r²SCAN predicts that an O atom (bonded to 2 In and 1 Ga; 3.47 Å from the defect) at an O vacancy (charge 0; the missing O was bonded to 2 In and 1 Ga; nearest metals Ga at 1.6 Å, In at 1.7 Å, In at 2.7 Å, In at 2.9 Å and Ga at 3.4 Å) in amorphous indium gallium oxide with an atomic In:Ga ratio of 1:2 (remark: such values missed their lab check; a learned potential made the glass) has a C_Q(¹⁷O) of 6.14 MHz and a quadrupole asymmetry parameter η of 0.25.